First-principles data

compound; symmetry; theory; result
Hf3Zr3MnSb2; P-62m; DFT (r2SCAN); "C11 209 GPa; C12 88.7 GPa; C13 78.7 GPa; C33 143 GPa; C44 85.5 GPa"
Eu(NO3)3; P2_1/c; r2SCAN+rVV10; "C44 5.8 GPa; C55 10.1 GPa; C66 11.4 GPa; C15 -2.5 GPa; C25 -3.9 GPa; C35 -3.8 GPa"
Cs3Ag2I7; I4/mmm; r2SCAN+rVV10; "C11 36.2 GPa; C12 10.7 GPa; C13 12.2 GPa; C33 34.3 GPa; C44 1.5 GPa; C66 7.6 GPa"
La3Ag2Zn2Si4; Immm; DFT (r2SCAN); "C11 164 GPa; C12 46.7 GPa; C13 52.0 GPa; C22 137 GPa; C23 51.4 GPa; C33 166 GPa"
SrCaAl2Si2; P-3m1; DFT (r2SCAN); "C11 151 GPa; C12 52.7 GPa; C13 20.3 GPa; C33 75.8 GPa; C44 37.7 GPa; C14 0.2 GPa"
Y3Se2S2; C2/m; r2SCAN+rVV10; C46 -6.2 GPa
ZnVF6; P-1; r2SCAN+U; "C24 21.5 GPa; C25 -2.7 GPa; C26 3.4 GPa; C34 2.0 GPa; C35 0.2 GPa; C36 -1.4 GPa"
YSc3Mg3; P6_3/m; DFT (r2SCAN); "C11 76.8 GPa; C12 40.2 GPa; C13 24.1 GPa; C33 95.1 GPa; C44 25.7 GPa"
Sr2Pt2Al3; C2/m; DFT (r2SCAN); "C11 106 GPa; C12 42.5 GPa; C13 33.9 GPa; C22 152 GPa; C23 63.8 GPa; C33 159 GPa"
Zr2ON2; P1; DFT (r2SCAN); "C11 356 GPa; C12 142 GPa; C13 146 GPa; C22 343 GPa; C23 142 GPa; C33 345 GPa"
BaCr2Nb2O11; C2; r2SCAN+U; "C11 77.3 GPa; C12 11.5 GPa; C13 26.6 GPa; C22 85.5 GPa; C23 31.5 GPa; C33 96.8 GPa"
TaCl4F; I-4; r2SCAN+rVV10; "C11 20.6 GPa; C12 6.2 GPa; C13 6.9 GPa; C33 18.0 GPa; C44 5.9 GPa; C66 8.8 GPa"